DFT results

Crystal	Space group	Theory	Cell volume per atom [Å³ per atom]
monoclinic Ti4CoIr3Ge4	No. 6	r2SCAN	14.8